First-principles data

DFT (r2SCAN) gives hexagonal Y2O2S (space group P-3m1) a u_rms of Y along c at 298 K of 0.064 Å, a root-mean-square displacement of yttrium perpendicular to the c axis at 298 K of 0.063 Å, a u_rms of O along c at 298 K of 0.072 Å, a root-mean-square displacement of oxygen perpendicular to the c axis at 298 K of 0.074 Å, a u_rms of S along c at 298 K of 0.070 Å and a root-mean-square displacement of sulfur perpendicular to the c axis at 298 K of 0.075 Å. DFT (r2SCAN) gives SrBiO2(NO3) (space group Cm, #8) a N a-axis RMS displacement at 298 K of 0.122 Å, a b-axis RMS displacement of N at 298 K of 0.134 Å, a u_rms of N along c at 298 K of 0.129 Å, an O a-axis RMS displacement at 298 K of 0.170 Å, a b-axis RMS displacement of O at 298 K of 0.172 Å and a u_rms of O along c at 298 K of 0.158 Å. DFT (r2SCAN) predicts that CaRh2O4 (space group Pnma) has a Ca a-axis RMS displacement at 298 K of 0.073 Å, a b-axis RMS displacement of Ca at 298 K of 0.066 Å, a u_rms of Ca along c at 298 K of 0.074 Å, a Rh a-axis RMS displacement at 298 K of 0.052 Å, a b-axis RMS displacement of Rh at 298 K of 0.047 Å and a u_rms of Rh along c at 298 K of 0.050 Å. DFT (r2SCAN) predicts that orthorhombic perovskite NdRhO3 has an O a-axis RMS displacement at 298 K of 0.077 Å, a b-axis RMS displacement of O at 298 K of 0.079 Å and a u_rms of O along c at 298 K of 0.077 Å. DFT (r2SCAN) predicts that Bi4O3(BO3)2 (space group P21/c, #14) has a Bi a-axis RMS displacement at 298 K of 0.089 Å, a b-axis RMS displacement of Bi at 298 K of 0.092 Å, a u_rms of Bi along c at 298 K of 0.084 Å, a B a-axis RMS displacement at 298 K of 0.089 Å, a b-axis RMS displacement of B at 298 K of 0.100 Å and a u_rms of B along c at 298 K of 0.082 Å. r2SCAN+U predicts that Ba2GaMoO6 (space group I4/mmm) has a u_rms of Ba along c at 298 K of 0.072 Å, a root-mean-square displacement of barium perpendicular to the c axis at 298 K of 0.069 Å, a u_rms of Ga along c at 298 K of 0.072 Å, a root-mean-square displacement of gallium perpendicular to the c axis at 298 K of 0.061 Å, a u_rms of Mo along c at 298 K of 0.053 Å and a root-mean-square displacement of molybdenum perpendicular to the c axis at 298 K of 0.053 Å. r2SCAN+U gives hexagonal elpasolite Cs2NaCrF6 a u_rms of F along c at 298 K of 0.128 Å and a root-mean-square displacement of fluorine perpendicular to the c axis at 298 K of 0.127 Å. r2SCAN+rVV10 predicts that Rb2AgNbSe4 (space group Fddd, #70) has a Nb a-axis RMS displacement at 298 K of 0.100 Å, a b-axis RMS displacement of Nb at 298 K of 0.129 Å, a u_rms of Nb along c at 298 K of 0.129 Å, a Se a-axis RMS displacement at 298 K of 0.135 Å, a b-axis RMS displacement of Se at 298 K of 0.164 Å and a u_rms of Se along c at 298 K of 0.160 Å. DFT (r2SCAN) gives Cu2ZnO3 (space group Pmmn, #59) an O a-axis RMS displacement at 298 K of 0.076 Å, a b-axis RMS displacement of O at 298 K of 0.088 Å and a u_rms of O along c at 298 K of 0.109 Å. DFT (r2SCAN) gives double perovskite Sr2GdRuO6 a Sr a-axis RMS displacement at 298 K of 0.089 Å, a b-axis RMS displacement of Sr at 298 K of 0.091 Å, a u_rms of Sr along c at 298 K of 0.089 Å, a Gd a-axis RMS displacement at 298 K of 0.065 Å, a b-axis RMS displacement of Gd at 298 K of 0.065 Å and a u_rms of Gd along c at 298 K of 0.067 Å. r2SCAN+rVV10 gives ZnIn4P4S (space group R3m, #160) a u_rms of Zn along c at 298 K of 0.100 Å, a root-mean-square displacement of zinc perpendicular to the c axis at 298 K of 0.132 Å, a u_rms of In along c at 298 K of 0.104 Å, a root-mean-square displacement of indium perpendicular to the c axis at 298 K of 0.101 Å, a u_rms of P along c at 298 K of 0.096 Å and a root-mean-square displacement of phosphorus perpendicular to the c axis at 298 K of 0.096 Å. r2SCAN+rVV10 predicts that Li3(TeO3)(OH) (space group P21/m, #11) has a Li a-axis RMS displacement at 298 K of 0.113 Å, a b-axis RMS displacement of Li at 298 K of 0.112 Å, a u_rms of Li along c at 298 K of 0.133 Å, a H a-axis RMS displacement at 298 K of 0.185 Å, a b-axis RMS displacement of H at 298 K of 0.223 Å and a u_rms of H along c at 298 K of 0.146 Å. DFT (r2SCAN) gives MgSiO3 (space group Pbcn) a Mg a-axis RMS displacement at 298 K of 0.079 Å, a b-axis RMS displacement of Mg at 298 K of 0.077 Å, a u_rms of Mg along c at 298 K of 0.069 Å, a Si a-axis RMS displacement at 298 K of 0.059 Å, a b-axis RMS displacement of Si at 298 K of 0.067 Å and a u_rms of Si along c at 298 K of 0.060 Å. DFT (r2SCAN) gives TlBe2(BO3)F2 (space group R32, #155) a u_rms of O along c at 298 K of 0.172 Å, a root-mean-square displacement of oxygen perpendicular to the c axis at 298 K of 0.064 Å, a u_rms of F along c at 298 K of 0.132 Å and a root-mean-square displacement of fluorine perpendicular to the c axis at 298 K of 0.169 Å. DFT (r2SCAN) predicts that SrGaAlS4 (space group P4/nbm, #125) has a u_rms of S along c at 298 K of 0.092 Å and a root-mean-square displacement of sulfur perpendicular to the c axis at 298 K of 0.106 Å. r2SCAN+rVV10 gives ordered AgInTe0.5S1.5 (space group C2, #5) an Ag a-axis RMS displacement at 298 K of 0.190 Å, a b-axis RMS displacement of Ag at 298 K of 0.212 Å, a u_rms of Ag along c at 298 K of 0.181 Å, an In a-axis RMS displacement at 298 K of 0.127 Å, a b-axis RMS displacement of In at 298 K of 0.133 Å and a u_rms of In along c at 298 K of 0.134 Å. r2SCAN+U predicts that LaCrIrO6 (space group P-31c, #163) has a u_rms of La along c at 298 K of 0.070 Å, a root-mean-square displacement of lanthanum perpendicular to the c axis at 298 K of 0.094 Å, a u_rms of Cr along c at 298 K of 0.078 Å, a root-mean-square displacement of chromium perpendicular to the c axis at 298 K of 0.067 Å, a u_rms of Ir along c at 298 K of 0.072 Å and a root-mean-square displacement of iridium perpendicular to the c axis at 298 K of 0.061 Å. DFT (r2SCAN) gives ordered Sr0.5Ca0.5Ga2O4 (space group Imm2, #44) a Ga a-axis RMS displacement at 298 K of 0.085 Å, a b-axis RMS displacement of Ga at 298 K of 0.074 Å, a u_rms of Ga along c at 298 K of 0.076 Å, an O a-axis RMS displacement at 298 K of 0.115 Å, a b-axis RMS displacement of O at 298 K of 0.113 Å and a u_rms of O along c at 298 K of 0.101 Å. DFT (r2SCAN) gives Ag2SiSe3 (space group P21/c, #14) an Ag a-axis RMS displacement at 298 K of 0.176 Å, a b-axis RMS displacement of Ag at 298 K of 0.171 Å, a u_rms of Ag along c at 298 K of 0.219 Å, a Si a-axis RMS displacement at 298 K of 0.114 Å, a b-axis RMS displacement of Si at 298 K of 0.113 Å and a u_rms of Si along c at 298 K of 0.118 Å. r2SCAN+rVV10 gives In2Se5 (space group I4/m) a u_rms of In along c at 298 K of 0.094 Å, a root-mean-square displacement of indium perpendicular to the c axis at 298 K of 0.148 Å, a u_rms of Se along c at 298 K of 0.118 Å and a root-mean-square displacement of selenium perpendicular to the c axis at 298 K of 0.126 Å. DFT (r2SCAN) gives Gd2Zn(SO4)2(TeO3)2 (space group P-1, #2) a Gd a-axis RMS displacement at 298 K of 0.086 Å, a b-axis RMS displacement of Gd at 298 K of 0.079 Å, a u_rms of Gd along c at 298 K of 0.081 Å, a Zn a-axis RMS displacement at 298 K of 0.087 Å, a b-axis RMS displacement of Zn at 298 K of 0.103 Å and a u_rms of Zn along c at 298 K of 0.091 Å. DFT (r2SCAN) gives BaLa2RuO7 (space group P21/c, #14) a Ru a-axis RMS displacement at 298 K of 0.063 Å, a b-axis RMS displacement of Ru at 298 K of 0.066 Å, a u_rms of Ru along c at 298 K of 0.065 Å, an O a-axis RMS displacement at 298 K of 0.093 Å, a b-axis RMS displacement of O at 298 K of 0.101 Å and a u_rms of O along c at 298 K of 0.094 Å. DFT (r2SCAN) predicts that CdZnSi2As4 (space group I-4) has a u_rms of Cd along c at 298 K of 0.118 Å, a root-mean-square displacement of cadmium perpendicular to the c axis at 298 K of 0.111 Å, a u_rms of Zn along c at 298 K of 0.112 Å, a root-mean-square displacement of zinc perpendicular to the c axis at 298 K of 0.109 Å, a u_rms of Si along c at 298 K of 0.085 Å and a root-mean-square displacement of silicon perpendicular to the c axis at 298 K of 0.087 Å. r2SCAN+U gives Mg2NiNb2O8 (space group C2/c, #15) a Mg a-axis RMS displacement at 298 K of 0.085 Å, a b-axis RMS displacement of Mg at 298 K of 0.071 Å, a u_rms of Mg along c at 298 K of 0.069 Å, a Ni a-axis RMS displacement at 298 K of 0.072 Å, a b-axis RMS displacement of Ni at 298 K of 0.071 Å and a u_rms of Ni along c at 298 K of 0.066 Å. r2SCAN+rVV10 predicts that Rb3Sc2Cl9 (space group R-3c, #167) has a u_rms of Rb along c at 298 K of 0.199 Å, a root-mean-square displacement of rubidium perpendicular to the c axis at 298 K of 0.173 Å, a u_rms of Sc along c at 298 K of 0.150 Å, a root-mean-square displacement of scandium perpendicular to the c axis at 298 K of 0.123 Å, a u_rms of Cl along c at 298 K of 0.174 Å and a root-mean-square displacement of chlorine perpendicular to the c axis at 298 K of 0.156 Å. DFT (r2SCAN) predicts that Ba3Nb16O23 (space group Cmmm, #65) has a Ba a-axis RMS displacement at 298 K of 0.082 Å, a b-axis RMS displacement of Ba at 298 K of 0.082 Å, a u_rms of Ba along c at 298 K of 0.081 Å, a Nb a-axis RMS displacement at 298 K of 0.055 Å, a b-axis RMS displacement of Nb at 298 K of 0.054 Å and a u_rms of Nb along c at 298 K of 0.050 Å. DFT (r2SCAN) predicts that NdAl3(BO3)4 (space group C2/c, #15) has a Nd a-axis RMS displacement at 298 K of 0.069 Å, a b-axis RMS displacement of Nd at 298 K of 0.069 Å, a u_rms of Nd along c at 298 K of 0.073 Å, an Al a-axis RMS displacement at 298 K of 0.060 Å, a b-axis RMS displacement of Al at 298 K of 0.058 Å and a u_rms of Al along c at 298 K of 0.061 Å. DFT (r2SCAN) gives Ti2Fe3Sb2 (space group R3m, #160) a u_rms of Ti along c at 298 K of 0.069 Å, a root-mean-square displacement of titanium perpendicular to the c axis at 298 K of 0.068 Å, a u_rms of Fe along c at 298 K of 0.067 Å, a root-mean-square displacement of iron perpendicular to the c axis at 298 K of 0.065 Å, a u_rms of Sb along c at 298 K of 0.064 Å and a root-mean-square displacement of antimony perpendicular to the c axis at 298 K of 0.063 Å. DFT (r2SCAN) predicts that ordered Sr3.5Ca0.5PtO6 (space group R32, #155) has a u_rms of Sr along c at 298 K of 0.076 Å, a root-mean-square displacement of strontium perpendicular to the c axis at 298 K of 0.078 Å, a u_rms of Ca along c at 298 K of 0.065 Å, a root-mean-square displacement of calcium perpendicular to the c axis at 298 K of 0.080 Å, a u_rms of Pt along c at 298 K of 0.053 Å and a root-mean-square displacement of platinum perpendicular to the c axis at 298 K of 0.057 Å. DFT (r2SCAN) gives CaPdTeO6 (space group P-31c, #163) a u_rms of O along c at 298 K of 0.089 Å and a root-mean-square displacement of oxygen perpendicular to the c axis at 298 K of 0.079 Å. DFT (r2SCAN) predicts that AgGa5Se8 (space group C2, #5) has an Ag a-axis RMS displacement at 298 K of 0.156 Å, a b-axis RMS displacement of Ag at 298 K of 0.149 Å, a u_rms of Ag along c at 298 K of 0.152 Å, a Ga a-axis RMS displacement at 298 K of 0.111 Å, a b-axis RMS displacement of Ga at 298 K of 0.106 Å and a u_rms of Ga along c at 298 K of 0.111 Å. r2SCAN+rVV10 predicts that CsGd2Ag3Te5 (space group Cmcm, #63) has a Gd a-axis RMS displacement at 298 K of 0.106 Å, a b-axis RMS displacement of Gd at 298 K of 0.117 Å, a u_rms of Gd along c at 298 K of 0.104 Å, a Te a-axis RMS displacement at 298 K of 0.112 Å, a b-axis RMS displacement of Te at 298 K of 0.112 Å and a u_rms of Te along c at 298 K of 0.109 Å.